First-principles data

| Formula | System | Method | Result |
|---|---|---|---|
| gaseous GaMe3(AsH3) | name: (arsine)trimethylgallium | ωB97X-D3(BJ) | center–ligand internuclear distance R(Ga–C) 1.987 Å; Ga–As separation 2.690 Å; angle subtended at Ga by As and C 97 degrees; C–Ga–C angle 119 degrees |
| gaseous GaMe2(NH2) | - | PBE0-D3(BJ) | Ga-L bond length (L bound through C) 1.954 Å; Ga-L bond length (L bound through N) 1.816 Å; q_IAO of the central Ga 0.95 e; Bader charge of the central Ga atom 1.42 e |